{"compound": "Ru(EtCp)(dmpd) adsorbed on Ru(0001) precovered with 7.5 NH per nm²", "system": "1.59 nm² cell, dmpd: 2,4-dimethylpentadienyl", "method": "rev-vdW-DF2", "remark": "this method missed its lab check on clean surfaces; it binds differently on the clean surface", "change in adsorbate binding energy from the clean surface (positive = weakened, negative = strengthened) [eV]": 0.66}
{"compound": "H₂ adsorbed on Mo(321) with an F precoverage of 10.8 nm⁻²", "system": "1.11 nm² cell", "method": "r2SCAN+rVV10//rev-vdW-DF2", "remark": "the same calculation in rev-vdW-DF2 missed its lab check on clean surfaces; it may split as it lands; it binds differently on the clean surface", "change in adsorbate binding energy from the clean surface (positive = weakened, negative = strengthened) [eV]": 0.49}